Calculated properties

## Q³ α-cristobalite SiO2(101) surface (4.9 SiOH nm⁻²), band of the Si-O stretch of OH bonded to Si (mixed with the bend of OH bonded to Si; motion of the slab's own bonds; one mode per cell) at the reacting site before the step Hf-O-H* + Ti(OMe)4 → Hf-O-Ti(OMe)3* + MeOH (earlier: HfCl4 binds at O-H and loses Cl as HCl, then H2O replaces the grafted group's Cl with OH, releasing HCl (three times)), cell covering 1.6 square nanometres
rev-vdW-DF2 results
remark: not checked against measurements
IR intensity per cell with the field normal to the surface: 55 km/mol

## otherwise H-terminated Si(110), band of the bend of SiH bonded to three Si (6 modes per cell) beside the reacting site before the step SiHCl3(g) → SiCl3* + H* (at two bonded surface atoms (bare Si and bare Si)), cell covering 1.3 square nanometres
DFT-PBEsol results
remark: not checked against measurements
IR intensity per cell with the field normal to the surface: 2.6 km/mol